α-cristobalite SiO2(101) slab with 4.9 single Si–OH groups per square nanometer of surface, reaction Mg-O-H* + LaCp3 → Mg-O-La(C5H5)2* + CpH (next cycle's ligand exchange; following O-H* + MgCp2 → O-Mg(C5H5)* + CpH and then O-Mg(C5H5)* + H2O → O-Mg(OH)* + CpH; the grafted Mg is bonded to two O and one OH of the surface), 1.63 nm² surface cell by HSE06-D3(BJ)//r2SCAN+rVV10 (remark: not checked against measurements; the reference surface relaxed to a lower form; the starting fragment isn't quite the equation's) => adsorption energy before reaction (negative if bound) -1.43 eV, reaction energy (from the separated reactants to the separated products) -1.23 eV, reaction energy (from the separated reactants to the adsorbed products, before desorption) -1.51 eV, desorption energy of the gaseous product 0.28 eV
Si(100)-2×1 slab with the dangling bond of every dimer atom saturated by one H, reaction Si-H* + Si(NMe2)4 → Si-Si(NMe2)3* + HNMe2 (ligand exchange on a hydrogen-ended surface), 1.18 nm² surface cell by RPBE//r2SCAN+rVV10 (remark: not checked against measurements) => adsorption energy before reaction (negative if bound) 0.44 eV, reaction energy (from the separated reactants to the separated products) 0.92 eV, reaction energy (from the separated reactants to the adsorbed products, before desorption) 1.16 eV, desorption energy of the gaseous product -0.23 eV